First-principles data

| crystal | symmetry | functional | remark | ΔHf [eV atom⁻¹] | lab value |
|---|---|---|---|---|---|
| KNaPH | P3m1 | GGA-PBEsol | - | -0.33 | - |
| LiFeI4 | I-4 | GGA-PBEsol | - | -0.67 | - |
| Cs4KNaAt6 | C2/m | rSCAN | doubtful: it includes the strain energy of another functional's geometry | -1.68 | - |
| AgAu2AsS4 | I-42m | r2SCAN meta-GGA | - | 0.00 | - |
| MgGeZn2SO3 | Pmm2 | DFT-LDA | - | -1.53 | - |
| Ga2InSb2 | P-3m1 | PET-OMat-S (machine-learned potential) | - | -0.02 | - |
| KInO2 | P-3m1 | GGA-PBEsol | - | -1.62 | - |
| CuAu-ordered GaAlN2 | - | RPA@r2SCAN | - | -1.11 | - |
| WNi2 | Cmcm | HSE06 hybrid DFT | doubtful: it includes the strain energy of another functional's geometry | 0.05 | - |
| LaPd5P | P4/mmm | PET-OMat-S (machine-learned potential) | - | -0.68 | - |
| TiRh3 | P6_3/mmc | r2SCAN+SOC | - | -0.65 | - |
| Na2BiOF5 | I4mm | GGA-PBEsol | - | -2.00 | - |
| PtSO4 | I-4 | WC | doubtful: it includes the strain energy of another functional's geometry | -0.82 | - |
| BeSeO4 | I-4 | HSE06 hybrid DFT | - | -1.39 | BeSeO4 (phase not stated): formation enthalpy = -890.36 kJ/mol (298.15 K) |
| ZnGa2SeS3 | Cm | GGA-PBEsol | - | -0.72 | - |
| LaRhTe | F-43m | RPA@r2SCAN | - | -1.17 | - |
| Hf2TaCN2 | I4mm | vdW-DF3-opt1 | - | -1.48 | - |
| CuZnSn2O6 | R3 | GGA-PBEsol | - | -1.34 | - |
| Cs2RbBr3F6 | C2/m | PBEsol+D3(BJ) | doubtful: it includes the strain energy of another functional's geometry | -1.93 | - |
| WMo2Ni | I4/mmm | r2SCAN meta-GGA | - | 0.25 | - |
| Ga5AlAs4Bi2 | P3m1 | WC | doubtful: it includes the strain energy of another functional's geometry | -0.14 | - |
| V2MoRu | P4/mmm | vdW-DF2 | - | -0.25 | - |
| Ru2ZnP | P4/mmm | HSE06 hybrid DFT | doubtful: it includes the strain energy of another functional's geometry | -0.41 | - |
| Zr6PtSb2 | P-62m | SevenNet-l3i5 (machine-learned potential) | - | -0.72 | - |
| C3GeSi10 | R3m | DFT-LDA | doubtful: it includes the strain energy of another functional's geometry | 0.38 | - |
| BaCaGeS4 | P2_1/m | AM05 | doubtful: it includes the strain energy of another functional's geometry | -1.38 | - |
| PdTaNbS4Se2 | Cm | rev-vdW-DF2 | - | -0.94 | - |
| ZrVNiSi3 | Amm2 | r2SCAN meta-GGA | - | -0.47 | - |
| Zr5VC6 | P-3m1 | r2SCAN+rVV10 | - | -0.94 | - |
| SrZnSb | C2/m | GGA-PBEsol | - | -0.65 | - |
| SnPbScI7 | Cm | TPSS | doubtful: it includes the strain energy of another functional's geometry | -0.95 | - |
| W2Mo2Te3S3Se2 | Pm | r2SCAN+rVV10 | - | -0.62 | - |